At the r2SCAN level, tetragonal Sc₃PtCu₂ (P4/mmm) shows an electronic density of states near the Fermi level (within about 0.2 eV) of 0.660 states/eV per atom, a modulus of rigidity (Hill average) of 48.24 GPa, a Young's modulus (Voigt–Reuss–Hill average) of 126.3 GPa, a C11 of 171.9 GPa, a C12 of 81.45 GPa and a C13 of 81.27 GPa. According to r2SCAN, hexagonal RbAlAsH (P6₃mc) has an average volume per atom of 23 Å³/atom. According to r2SCAN, rhombohedral WPd₂Au (R3̄m) has a calculated electronic band gap of 0.0 eV. At the SevenNet-l3i5 (machine-learned potential) level, tetragonal CdHg₂ZnTe₄ (I4̄) (under biaxial strain of +1.6% in the (001) plane) shows a strain energy of 1.901 meV/atom and a mean in-plane stress σ∥ (positive = tensile) of 0.543 GPa.